DFT results

Compound & Case & Theory & Remark & Seebeck coefficient S at T = 900 K and doping concentration 1e+18 cm⁻³ [μV K⁻¹] & Seebeck coefficient S at T = 900 K and doping concentration 1e+19 cm⁻³ [μV K⁻¹] & Seebeck coefficient S at T = 900 K and doping concentration 1e+20 cm⁻³ [μV K⁻¹] & Seebeck coefficient S at T = 900 K and doping concentration 1e+21 cm⁻³ [μV K⁻¹] \\
\hline
orthorhombic BaZn₂As₂ & electron transport & r2SCAN + SOC & The undoped crystal's own electrons and holes change the coefficient by 10 μV/K or more up to 10¹⁸ per cm³ at 600 K and up to 10¹⁹ at 900 K, and the second set's often at heavier doping and lower temperature too. Those values hang on the gap, and on giving electrons and holes the same relaxation time. r2SCAN usually makes a gap too narrow. HSE06 gives these bands a gap of 0.72 eV & -186 & -325 & -179 & -66 \\